DFT results

Calculations on the gas-phase dissociation Zr(NCO)(NMe2)3 → Zr(NMe2)3 + NCO with ωB97M-V//ωB97X-D3(BJ) (remark: not checked against measurements) yield a bond cleavage energy at 0 K of 5.46 eV. With r2SCAN on HSE06 geometries, we obtain for an iron–lithium defect pair (Fe_Ga–Li_Ga) in wurtzite GaN (charge -1, spin 3, about Cs symmetry, nucleus: N with 3 Ga at 1.94 to 1.95 Å, 3.31 Å from the atom with the most spin) (remark: a state with opposed spins is lower; not HSE06's ground state) a ¹⁴N NQCC of 3.65 MHz and a ∫(ρ↑ − ρ↓) dV over the atom's Voronoi cell of 0.716 electrons. Calculations on the aqueous conversion of [Cu(C2H4NO2)(H2O)] (distorted T-shaped, singlet, ligand bound by 1 O on N and 1 carbonyl O, protonated at amide N) to [Cu(C2H4NO2)(H2O)] (linear, singlet, ligand bound by 1 amide N, protonated at O on N) (ligand, in any protonation state: acetohydroxamate) with PBE0-D3(BJ)/SMD//B3LYP-D4 with no outer waters (remark: not checked against measurements) yield a ΔG⦵ at 25 °C of -4.4 kJ mol⁻¹. Calculations on an O atom (bonded to 3 In and 1 Ga; 2.83 Å from the defect) at interstitial H (charge -1; as H on metal; nearest metals In at 1.8 Å, In at 1.9 Å, In at 2.8 Å, Ga at 3.1 Å and In at 3.5 Å) in amorphous indium gallium zinc oxide with an atomic ratio of In:Ga:Zn = 5:1:6 with LAK on r2SCAN geometries (remark: such values missed their lab check; a learned potential made the glass; usually not the lowest form at this charge; includes a lasting rearrangement of the glass) yield a ¹⁷O quadrupolar coupling constant C_Q of -1.56 MHz. Calculations on an In atom (bonded to 6 O at 2.10 to 2.45 Å) in amorphous indium gallium zinc oxide with an atomic ratio of In:Ga:Zn = 2:3:1 (defect-free, quenched sample 6) with HSE06 on r2SCAN geometries (remark: such values missed their lab check, which had only other elements; a learned potential made the glass) yield a ¹¹⁵In quadrupolar coupling constant C_Q of -262 MHz. Calculations on amorphous indium zinc oxide (In:Zn = 1:3 in atomic ratio) with interstitial oxygen (at a site where it rests at charge 0 as a peroxide ion, with O bonded to Zn at 1.98 Å, Zn at 2.04 Å, Zn at 2.42 Å, and O bonded to Zn at 1.98 Å, Zn at 2.04 Å) with HSE06 (relaxed in HSE06) (remark: a learned potential made the glass; not checked against measurements, and a related check on crystals missed; one site in one model; includes a lasting rearrangement of the glass) yield a U_eff of -0.99 eV. With HSE06 ΔSCF on r2SCAN geometries, we obtain for an O atom (of a hydroxyl; neighbours In at 2.21 Å (which has 6 O), In at 2.23 Å (5 O); H at 0.986 Å; 0.99 Å from the defect) at an O vacancy holding two H (charge +2; as one H on metal and a hydroxyl; the missing O was bonded to 4 In; nearest metals In at 1.9 Å, In at 2.0 Å, In at 2.4 Å, In at 2.6 Å and In at 3.3 Å) in In-Zn-O in the amorphous phase (In:Zn at. ratio 2:1) (remark: a learned potential made the glass; includes a lasting rearrangement of the glass; without the cell's charged background, about 0.2 eV higher per unit of positive charge) a ΔBE(O 1s) relative to the O mean in the defect-free film of 1.27 eV. Calculations on a single interstitial Ru atom in a-CaMgSi₂O₆ (charge +3, Fermi level at mid-gap, mean over cells' lowest sites) with DD-PBE0 on r2SCAN geometries (remark: not checked against measurements; a learned potential made the glass) yield a solution energy relative to a free Ru atom of -2.77 eV.